Ca5ZnO6 (C2/m) (element: Zn) was studied in PBEsol, harmonic, where its 1D u_rms (Zn, 298 K, PBEsol) equals 0.151 Å.